Zn3HgSe4 (Cm) by HSE06 => formation energy -0.71 eV atom⁻¹
scheelite SrWO4 (I41/a), Ir substituting for W, 1 in 4 by rSCAN => total magnetic moment per cell 1 Bohr magnetons, highest spin moment of any atom 0.449 Bohr magnetons